{"compound": "diamond (C)", "system": "substitutional vanadium dopant, in its lowest form at each charge", "method": "DD-r2SCAN", "isotropic elastic dipole in charge state -1 with the Fermi level at the VBM (positive for lattice expansion) [eV]": 33.4}
{"compound": "bcc Ta", "system": "substitutional Zn dopant", "method": "GGA-PBEsol", "remark": "this method missed its lab check", "principal value of the isotropic elastic dipole tensor, P (positive = expansive) [eV]": -4.1}
{"compound": "zinc blende Si0.5Ge0.5", "system": "Li interstitial, an ordered alloy, in the lowest form on its migration path", "method": "HSE", "remark": "a rival form or path lies close; not checked against measurements", "isotropic elastic dipole in charge state +1 with the Fermi level at the VBM (positive for lattice expansion) [eV]": 3.8}
{"compound": "diamond cubic Si", "space_group": "Fd-3m", "system": "interstitial Y, in its lowest form at each charge", "method": "DD-r2SCAN", "isotropic elastic dipole in charge state +3 with the Fermi level at the VBM (positive for lattice expansion) [eV]": 17.4}
{"compound": "MgO", "space_group": "Fm-3m", "system": "Ga interstitial, in the lowest form on its migration path", "method": "r²SCAN", "remark": "a rival form or path lies close; not checked against measurements", "isotropic elastic dipole in charge state +3 with the Fermi level at the VBM (positive for lattice expansion) [eV]": 31.7}
{"compound": "cubic InP", "space_group": "F-43m", "system": "O replacing P, in its lowest form at each charge", "method": "DD-r2SCAN", "isotropic elastic dipole in charge state +1 with the Fermi level at the VBM (positive for lattice expansion) [eV]": -8.8}
{"compound": "alpha-Al", "system": "substitutional Ru dopant", "method": "GGA-PBEsol", "remark": "this method missed its lab check", "principal value of the isotropic elastic dipole tensor, P (positive = expansive) [eV]": -5.2}
{"compound": "fcc Ni", "system": "substitutional Si dopant", "method": "GGA-PBEsol", "remark": "the same calculation in RPBE missed its lab check", "principal value of the isotropic elastic dipole tensor, P (positive = expansive) [eV]": -0.3}
{"compound": "Mo", "space_group": "Im-3m", "system": "substitutional Sb dopant", "method": "RPBE", "remark": "the same calculation in PBEsol missed its lab check", "principal value of the isotropic elastic dipole tensor, P (positive = expansive) [eV]": 6.3}
{"compound": "rock salt TiN", "space_group": "Fm-3m", "system": "He interstitial, in the lowest form on its migration path", "method": "GGA-PBEsol", "remark": "not checked against measurements", "principal value of the isotropic elastic dipole tensor, P (positive = expansive) [eV]": 10.6}
{"compound": "B2 RuAl", "system": "vanadium replacing Ru", "method": "GGA-PBEsol", "remark": "not checked against measurements", "principal value of the isotropic elastic dipole tensor, P (positive = expansive) [eV]": 2.7}
{"compound": "B2 NiAl", "space_group": "Pm-3m", "system": "Zr replacing Ni", "method": "GGA-PBEsol", "remark": "not checked against measurements", "principal value of the isotropic elastic dipole tensor, P (positive = expansive) [eV]": 17.6}
{"compound": "CaF2-type CoSi2", "system": "Be replacing Co", "method": "r²SCAN", "remark": "not checked against measurements", "principal value of the isotropic elastic dipole tensor, P (positive = expansive) [eV]": -0.6}
{"compound": "BN", "space_group": "F-43m", "system": "interstitial Na, in the lowest form on its migration path", "method": "r²SCAN", "remark": "not checked against measurements", "isotropic elastic dipole in charge state +1 with the Fermi level at the VBM (positive for lattice expansion) [eV]": 32.8}
{"compound": "Rh", "space_group": "Fm-3m", "system": "interstitial O, in the lowest form on its migration path", "method": "GGA-PBEsol", "remark": "this method missed its lab check", "principal value of the isotropic elastic dipole tensor, P (positive = expansive) [eV]": 21.1}
{"compound": "Cu", "space_group": "Fm-3m", "system": "Zn on Cu's site", "method": "r²SCAN", "remark": "the same calculation in PBEsol missed its lab check", "principal value of the isotropic elastic dipole tensor, P (positive = expansive) [eV]": 1.9}